According to r2SCAN+rVV10, the (10-1) surface of GdIn6GaSe20 (space group P21) has a surface energy of 0.18 J m⁻².

At the r2SCAN+rVV10 level, AlGe2Se (space group P-3m1) shows a net magnetization of 0.00 μB per atom.

According to DD-RSH-CAM, as a correction to r2SCAN, the (101) surface plane of calcium nitride fluoride (Ca2NF) (space group I41/amd) (remark: about 0.7 eV more on a face of like energy) has an ionisation energy of the most stable surface (DD-RSH-CAM) of 2.86 eV and an EA (DD-RSH-CAM) of -0.73 eV.

At the RPBE level, the (0001) surface plane of In2Zr6P3Se6 (space group P63/m) (slab: large) shows a DFT-RPBE adsorption energy E_ads of H of 1.07 eV.